Relaxed structures from a DFT study of the As vacancy at the perfect screw dislocation in GaAs (F-43m)

They can include metastable forms and reference structures, such as a clean host or a free molecule. Learned potentials proposed many of the starting structures, and made any amorphous part.

The defect in the dipole's cell (As287Ga288, charge -2, net moment 1 μB), relaxed in r2SCAN:
575
Lattice="21.2493 -19.6576 2.0034 20.655 19.6576 -2.0062 0 0 16.0337" pbc="T T T"
Ga 30.114 10.24 -0.962
As 13.842 9.348 -0.763
As 27.788 9.455 -0.753
Ga 13.837 6.89 -0.692
As 25.485 6.173 -0.572
Ga 16.156 10.181 -0.604
Ga 23.13 10.259 -0.568
As 16.15 12.637 -0.563
Ga 25.431 13.56 -0.585
As 18.516 6.122 -0.516
Ga 20.828 6.962 -0.496
As 20.814 9.419 -0.533
As 23.115 12.716 -0.501
Ga 18.459 13.478 -0.469
Ga 18.547 3.668 -0.376
As 18.427 15.931 -0.314
Ga 20.725 16.784 -0.282
Ga 40.674 0.397 0.038
As 20.62 19.232 -0.016
Ga 33.248 0.293 0.113
Ga 5.738 0.478 0.115
Ga 14.128 -2.953 0.378
As 5.677 2.925 0.387
Ga 28.051 -2.767 0.475
Ga 30.594 0.454 0.467
Ga 35.946 3.609 0.472
Ga 7.989 3.73 0.621
As 11.856 -3.869 0.716
As 33.638 2.772 0.68
As 7.996 6.189 0.725
As 30.406 -6.937 0.822
Ga 11.817 -6.286 0.784
Ga 31.298 6.963 0.915
Ga 10.328 6.944 1.046
As 10.335 9.407 0.966
As 31.296 9.422 0.995
As 9.464 -6.962 1.134
Ga 32.711 -6.12 1.166
Ga 29.004 3.775 1.246
As 28.965 6.215 1.201
Ga 12.663 10.189 1.187
As 32.686 -3.596 1.254
As 12.729 2.785 1.313
Ga 26.626 10.282 1.291
As 15.02 6.091 1.358
Ga 24.318 6.993 1.438
As 17.327 9.379 1.418
As 24.305 9.452 1.419
As 26.62 12.745 1.371
Ga 14.979 13.468 1.423
Ga 7.041 -2.764 1.535
Ga 15.035 3.63 1.502
As 22.002 6.156 1.514
Ga 17.336 6.922 1.464
Ga 19.64 10.218 1.473
As 19.624 12.673 1.529
Ga 21.935 13.516 1.529
As 4.736 -3.638 1.596
Ga 35.035 -2.857 1.584
As 26.703 2.894 1.553
Ga 22.031 3.698 1.645
As 10.701 -0.56 1.657
As 19.726 2.853 1.663
As 21.893 15.968 1.692
Ga 26.773 0.422 1.821
As 24.456 -0.385 1.941
As 34.832 -0.422 1.936
Ga 12.946 0.364 1.893
Ga 19.825 0.404 1.942
As 17.534 -0.451 1.994
Ga 2.245 0.435 2.019
Ga 37.171 0.386 2.037
As 6.921 -0.328 2.078
As 19.983 -16.81 2.307
Ga 22.29 -15.959 2.315
As 22.221 -3.682 2.273
Ga 17.583 -2.902 2.262
Ga 24.525 -2.825 2.302
As 22.275 -13.502 2.448
As 19.935 -6.984 2.438
Ga 22.246 -6.136 2.435
As 15.284 -3.753 2.395
As 37.158 2.826 2.418
Ga 4.523 3.726 2.408
Ga 17.618 -12.744 2.506
Ga 24.589 -12.663 2.516
As 17.624 -10.283 2.55
As 24.592 -10.203 2.542
Ga 19.937 -9.442 2.493
Ga 15.289 -6.204 2.536
As 15.303 -13.579 2.615
As 26.915 -6.899 2.593
As 29.275 -3.628 2.597
Ga 10.621 -2.896 2.642
Ga 26.905 -9.355 2.67
As 9.171 3.041 2.697
Ga 12.972 -9.471 2.768
As 12.979 -7.024 2.779
Ga 29.246 -6.093 2.775
Ga 32.483 3.684 2.762
As 32.474 6.141 2.868
Ga 9.034 0.633 3.004
Ga 30.076 0.632 2.994
Ga 30.117 10.265 3.049
As 11.522 6.115 3.116
As 33.916 -7.01 3.175
Ga 8.293 -6.083 3.202
Ga 11.529 3.647 3.212
As 13.833 9.385 3.244
Ga 31.553 -2.869 3.348
As 30.138 3.043 3.266
Ga 13.842 6.922 3.316
Ga 27.799 7.002 3.254
As 27.792 9.463 3.265
As 8.313 -3.613 3.379
As 25.483 6.18 3.433
Ga 16.153 10.196 3.402
Ga 23.128 10.254 3.44
As 16.141 12.652 3.442
Ga 25.429 13.553 3.418
Ga 25.512 3.72 3.54
As 18.511 6.116 3.492
Ga 20.825 6.957 3.509
As 20.813 9.414 3.476
As 23.114 12.71 3.507
Ga 18.454 13.488 3.541
As 36.208 -3.736 3.567
As 16.23 2.815 3.566
Ga 18.539 3.659 3.631
Ga 38.511 -2.896 3.709
Ga 3.54 -2.833 3.662
As 23.202 2.888 3.666
As 18.42 15.942 3.697
Ga 20.722 16.791 3.733
As 27.941 -0.33 3.89
Ga 16.299 0.373 3.933
Ga 23.287 0.437 3.918
As 13.992 -0.482 4.006
As 3.367 -0.394 3.999
As 20.994 -0.417 3.968
As 38.425 -0.447 3.975
Ga 40.721 0.399 4.026
As 20.622 19.239 4.017
Ga 5.641 0.433 4.082
Ga 33.917 0.367 4.109
Ga 21.047 -2.866 4.244
As 23.464 -16.772 4.296
Ga 18.813 -15.999 4.349
As 18.748 -3.72 4.283
Ga 18.768 -6.174 4.434
As 25.704 -3.633 4.374
Ga 14.085 -2.925 4.376
Ga 28.009 -2.763 4.437
As 31.682 -0.556 4.379
As 5.705 2.905 4.392
As 18.798 -13.541 4.487
As 25.755 -13.475 4.527
Ga 21.11 -12.699 4.464
As 21.107 -10.24 4.499
Ga 23.421 -9.398 4.531
As 16.46 -7.013 4.53
As 23.417 -6.94 4.466
Ga 35.972 3.637 4.485
Ga 16.461 -9.467 4.57
Ga 25.731 -6.091 4.553
Ga 14.145 -12.744 4.663
Ga 28.068 -12.646 4.697
As 14.149 -10.293 4.728
As 28.072 -10.196 4.698
As 11.758 -3.662 4.695
As 33.67 2.794 4.664
Ga 8 3.828 4.676
As 7.984 6.253 4.747
As 30.414 -6.971 4.837
Ga 11.771 -6.136 4.777
Ga 30.402 -9.425 4.923
Ga 31.284 6.966 4.929
As 10.339 9.404 4.978
As 31.289 9.425 5.002
As 9.457 -6.929 5.15
Ga 10.333 6.946 5.058
Ga 32.763 -6.286 5.182
As 32.808 -3.872 5.243
As 28.96 6.192 5.239
Ga 12.666 10.178 5.233
As 12.728 2.743 5.331
Ga 28.953 3.732 5.339
Ga 26.616 10.294 5.298
As 15.017 6.081 5.361
Ga 24.311 6.99 5.447
As 17.324 9.381 5.423
As 24.302 9.449 5.427
As 26.611 12.749 5.382
Ga 7.058 -2.801 5.524
Ga 15.028 3.613 5.513
As 21.997 6.154 5.522
Ga 17.332 6.92 5.473
Ga 19.64 10.219 5.48
As 19.626 12.677 5.536
Ga 14.98 13.448 5.45
Ga 21.94 13.521 5.537
As 4.742 -3.653 5.6
Ga 35.074 -2.943 5.6
Ga 9.055 0.518 5.551
As 26.646 2.924 5.573
As 19.718 2.851 5.669
Ga 22.025 3.698 5.651
As 21.903 15.977 5.701
Ga 26.73 0.479 5.84
Ga 19.794 0.4 5.922
As 17.506 -0.454 5.958
As 35.127 -0.503 5.998
As 6.837 -0.382 6.022
As 24.43 -0.378 5.964
Ga 12.831 0.307 6.013
Ga 2.267 0.431 6.068
Ga 37.366 0.375 6.059
As 19.997 -16.809 6.315
Ga 22.3 -15.965 6.323
As 22.21 -3.681 6.286
Ga 17.562 -2.903 6.258
Ga 24.51 -2.82 6.317
Ga 22.24 -6.136 6.447
As 15.263 -3.749 6.384
As 37.186 2.813 6.415
Ga 4.53 3.718 6.393
As 22.283 -13.508 6.457
Ga 17.627 -12.732 6.516
Ga 24.595 -12.669 6.528
Ga 19.937 -9.436 6.504
As 19.93 -6.98 6.451
Ga 15.279 -6.2 6.534
As 15.314 -13.56 6.63
As 17.625 -10.274 6.563
As 24.588 -10.213 6.55
As 26.899 -6.931 6.595
As 29.226 -3.66 6.563
As 9.163 2.834 6.629
Ga 12.962 -9.459 6.749
Ga 26.905 -9.387 6.675
As 12.961 -7.006 6.736
Ga 29.219 -6.113 6.764
Ga 10.631 -2.925 6.829
Ga 32.435 3.639 6.793
As 31.645 -0.597 6.94
As 10.723 -0.511 6.931
As 32.459 6.11 6.866
Ga 31.566 -3.025 7.138
As 11.506 6.083 7.122
Ga 30.111 10.259 7.061
As 33.916 -7.032 7.245
Ga 8.279 -6.074 7.226
Ga 11.471 3.609 7.181
As 30.116 2.882 7.299
Ga 13.834 6.882 7.326
Ga 27.778 7.035 7.255
As 13.841 9.339 7.258
As 27.781 9.48 7.27
As 8.292 -3.617 7.42
As 25.472 6.185 7.448
Ga 16.153 10.18 7.417
Ga 25.436 13.561 7.435
As 18.515 6.119 7.502
Ga 20.829 6.958 7.522
As 20.815 9.416 7.485
Ga 23.132 10.257 7.45
As 16.145 12.637 7.462
As 23.118 12.716 7.517
As 36.212 -3.761 7.612
As 16.239 2.811 7.582
Ga 18.54 3.662 7.644
Ga 25.49 3.729 7.586
Ga 18.454 13.48 7.553
Ga 38.506 -2.906 7.733
Ga 3.557 -2.827 7.672
As 23.183 2.889 7.681
As 18.418 15.933 7.715
Ga 20.718 16.785 7.742
As 27.765 -0.396 7.922
Ga 33.784 0.312 7.926
Ga 23.224 0.438 7.922
As 14.14 -0.491 8.018
As 3.477 -0.382 8.027
As 20.933 -0.419 7.975
Ga 16.396 0.367 7.958
As 20.615 19.232 8.033
As 38.433 -0.462 8.06
Ga 40.712 0.395 8.069
Ga 5.801 0.47 8.149
As 23.468 -16.773 8.311
As 18.723 -3.718 8.289
Ga 21.024 -2.868 8.251
Ga 29.962 0.574 8.269
Ga 18.827 -15.992 8.357
Ga 18.752 -6.172 8.443
As 25.687 -3.66 8.375
Ga 14.105 -2.934 8.396
Ga 27.996 -2.815 8.449
As 5.687 2.914 8.407
As 18.805 -13.538 8.493
As 25.762 -13.481 8.54
Ga 21.114 -12.7 8.47
As 21.106 -10.244 8.507
Ga 23.418 -9.406 8.539
As 16.441 -7.009 8.539
As 23.408 -6.952 8.474
Ga 35.963 3.603 8.472
Ga 16.446 -9.466 8.58
Ga 25.72 -6.111 8.555
As 33.657 2.735 8.644
Ga 8.017 3.663 8.628
Ga 14.127 -12.741 8.671
Ga 28.073 -12.645 8.74
As 14.126 -10.277 8.732
As 28.074 -10.194 8.722
As 11.829 -3.824 8.746
As 8.01 6.14 8.745
As 30.4 -6.962 8.834
Ga 11.812 -6.239 8.8
Ga 30.406 -9.421 8.931
Ga 31.292 6.959 8.935
As 10.333 9.392 8.984
As 31.294 9.42 9.01
Ga 10.329 6.928 9.062
As 9.464 -6.945 9.154
Ga 32.71 -6.167 9.188
As 28.947 6.251 9.23
Ga 12.662 10.172 9.215
As 32.705 -3.705 9.251
As 12.711 2.756 9.329
Ga 28.968 3.825 9.296
Ga 26.62 10.277 9.322
As 15.014 6.079 9.377
As 17.323 9.373 9.436
As 24.3 9.448 9.441
As 26.615 12.737 9.395
Ga 15.013 3.614 9.518
As 21.999 6.15 9.538
Ga 17.329 6.914 9.482
Ga 24.314 6.99 9.467
Ga 19.637 10.213 9.49
As 19.622 12.669 9.547
Ga 14.968 13.466 9.452
Ga 21.933 13.512 9.546
As 4.751 -3.636 9.619
Ga 35.017 -2.917 9.601
Ga 7.06 -2.75 9.57
As 26.673 2.907 9.573
As 19.72 2.848 9.688
Ga 22.027 3.692 9.678
As 21.89 15.965 9.711
As 10.652 -0.611 9.83
Ga 12.877 0.321 9.93
Ga 26.605 0.439 9.882
As 17.51 -0.451 10.027
As 34.85 -0.49 9.99
As 24.34 -0.396 9.976
Ga 2.252 0.428 10.046
Ga 19.808 0.4 9.98
As 6.978 -0.318 10.144
Ga 37.167 0.358 10.063
As 19.996 -16.81 10.329
Ga 22.3 -15.961 10.336
As 22.196 -3.692 10.289
Ga 17.57 -2.902 10.286
Ga 24.495 -2.834 10.316
As 15.269 -3.745 10.414
As 37.145 2.805 10.43
Ga 4.529 3.719 10.429
As 22.279 -13.505 10.467
Ga 17.617 -12.746 10.519
Ga 24.592 -12.671 10.534
Ga 19.93 -9.445 10.509
As 19.923 -6.989 10.454
Ga 22.231 -6.144 10.452
As 15.303 -13.585 10.623
As 17.618 -10.286 10.565
As 24.589 -10.212 10.558
As 26.904 -6.916 10.602
Ga 15.28 -6.196 10.558
As 29.253 -3.643 10.551
Ga 26.901 -9.369 10.684
Ga 10.627 -2.875 10.746
Ga 12.967 -9.463 10.785
As 12.968 -7.013 10.794
Ga 29.227 -6.097 10.766
Ga 30.131 0.547 10.786
As 9.173 2.993 10.75
Ga 32.474 3.633 10.788
As 32.478 6.103 10.867
As 11.522 6.104 11.138
Ga 30.116 10.25 11.069
As 33.914 -7.035 11.198
Ga 8.285 -6.09 11.226
Ga 31.538 -2.799 11.21
Ga 9.111 0.597 11.213
As 30.141 2.96 11.229
Ga 11.519 3.633 11.225
Ga 13.839 6.914 11.338
Ga 27.803 6.99 11.302
As 13.831 9.378 11.271
As 27.792 9.451 11.296
As 8.311 -3.631 11.416
Ga 16.151 10.191 11.422
Ga 25.424 13.547 11.437
As 18.506 6.108 11.511
As 25.484 6.175 11.464
Ga 20.82 6.952 11.53
As 20.809 9.409 11.493
Ga 23.124 10.249 11.461
As 16.138 12.648 11.463
As 23.11 12.705 11.524
As 36.181 -3.739 11.611
As 16.217 2.803 11.586
Ga 25.525 3.715 11.582
Ga 18.449 13.487 11.558
Ga 38.479 -2.897 11.735
Ga 3.539 -2.837 11.678
As 23.212 2.884 11.7
Ga 18.529 3.65 11.655
As 18.407 15.941 11.715
Ga 20.709 16.788 11.748
As 27.943 -0.298 11.826
As 3.369 -0.398 12.027
As 20.998 -0.418 12.012
Ga 16.275 0.362 11.978
Ga 23.293 0.436 11.993
As 20.595 19.236 12.032
As 13.955 -0.488 12.067
As 38.334 -0.455 12.054
Ga 33.68 0.258 12.127
Ga 5.645 0.43 12.103
Ga 40.652 0.39 12.068
As 23.468 -16.777 12.318
As 18.749 -3.723 12.303
Ga 21.05 -2.868 12.271
As 31.469 -0.671 12.349
Ga 18.8 -16.008 12.362
As 25.695 -3.636 12.378
Ga 14.087 -2.926 12.412
Ga 27.981 -2.721 12.35
As 5.704 2.903 12.42
As 18.792 -13.548 12.501
As 25.757 -13.481 12.545
Ga 21.104 -12.703 12.479
As 21.103 -10.244 12.515
Ga 23.418 -9.401 12.544
As 16.458 -7.019 12.545
As 23.414 -6.942 12.48
Ga 18.766 -6.177 12.454
Ga 35.932 3.603 12.497
Ga 16.457 -9.474 12.587
Ga 25.729 -6.092 12.557
Ga 14.141 -12.759 12.674
Ga 28.075 -12.663 12.706
As 14.146 -10.305 12.738
As 28.074 -10.207 12.709
As 33.64 2.735 12.687
Ga 7.996 3.833 12.695
As 30.409 -6.965 12.839
Ga 11.771 -6.164 12.817
As 11.767 -3.7 12.754
As 7.983 6.258 12.769
Ga 30.4 -9.422 12.933
Ga 31.294 6.94 12.937
As 10.337 9.414 12.992
As 31.293 9.402 13.014
Ga 10.333 6.953 13.071
As 9.454 -6.948 13.167
Ga 32.756 -6.275 13.192
As 32.791 -3.843 13.171
As 28.99 6.119 13.257
Ga 12.661 10.191 13.252
Ga 26.613 10.284 13.32
As 12.712 2.731 13.367
Ga 29.026 3.629 13.357
As 15.011 6.07 13.382
As 17.323 9.374 13.439
As 24.299 9.444 13.448
As 26.603 12.738 13.401
Ga 7.05 -2.816 13.534
Ga 15.022 3.601 13.536
As 21.996 6.153 13.542
Ga 17.327 6.913 13.49
Ga 24.311 6.986 13.472
Ga 19.638 10.215 13.496
As 19.625 12.672 13.549
Ga 14.978 13.459 13.467
As 4.734 -3.658 13.62
Ga 35.026 -2.903 13.64
As 26.694 2.896 13.6
Ga 21.937 13.517 13.551
As 19.724 2.849 13.689
Ga 22.031 3.698 13.676
As 21.898 15.973 13.711
Ga 8.997 0.576 13.758
Ga 26.901 0.451 13.904
As 17.522 -0.461 13.981
As 24.543 -0.369 14.012
Ga 19.806 0.399 13.957
As 34.824 -0.5 14.135
As 6.796 -0.397 14.073
Ga 12.844 0.316 14.117
Ga 37.134 0.34 14.132
Ga 2.238 0.434 14.076
As 19.975 -16.815 14.335
Ga 22.285 -15.97 14.338
As 22.234 -3.676 14.307
Ga 17.576 -2.908 14.282
Ga 24.541 -2.81 14.342
As 15.278 -3.762 14.403
As 37.135 2.797 14.443
Ga 4.52 3.728 14.409
As 22.276 -13.51 14.472
Ga 17.615 -12.746 14.531
Ga 24.59 -12.666 14.541
Ga 19.936 -9.44 14.52
As 19.938 -6.981 14.467
Ga 22.25 -6.132 14.464
As 15.303 -13.585 14.642
As 17.623 -10.284 14.578
As 24.589 -10.207 14.564
As 26.904 -6.918 14.604
Ga 15.285 -6.213 14.554
As 29.177 -3.633 14.559
Ga 26.909 -9.38 14.683
As 9.154 2.893 14.691
Ga 12.968 -9.486 14.767
As 12.972 -7.036 14.758
Ga 29.231 -6.112 14.775
Ga 32.452 3.657 14.821
Ga 10.615 -3.008 14.865
As 32.473 6.12 14.883
Ga 31.519 -3.245 15.099
As 10.689 -0.579 15.102
As 11.506 6.101 15.141
Ga 8.272 -6.104 15.239
Ga 11.478 3.634 15.212
As 33.91 -7.009 15.26
As 30.207 2.755 15.338
Ga 27.799 7.001 15.259
As 8.271 -3.647 15.434
As 36.194 -3.75 15.628
As 16.246 2.814 15.599
Ga 25.52 3.714 15.597
Ga 3.547 -2.827 15.681
As 23.206 2.885 15.696
Ga 38.492 -2.904 15.752
Ga 23.289 0.433 15.944
As 14.185 -0.505 16.047
As 3.438 -0.383 16.033
As 20.984 -0.415 15.992
As 28.168 -0.356 15.974
Ga 16.43 0.376 15.97
As 38.382 -0.46 16.057
As 23.458 -16.77 16.325
As 18.745 -3.718 16.307
Ga 21.047 -2.864 16.27
Ga 18.789 -16.011 16.374
As 25.736 -3.637 16.4
As 18.791 -13.551 16.51
Ga 21.104 -12.705 16.485
As 21.108 -10.245 16.522
As 23.426 -6.94 16.491
Ga 18.765 -6.173 16.46
As 25.757 -13.47 16.554
Ga 16.454 -9.47 16.596
Ga 23.422 -9.399 16.555
As 16.455 -7.014 16.555
Ga 25.742 -6.093 16.574
Ga 14.138 -12.744 16.687
Ga 28.064 -12.619 16.749
As 28.075 -10.169 16.735
As 14.136 -10.284 16.752
Ga 30.412 -9.406 16.947
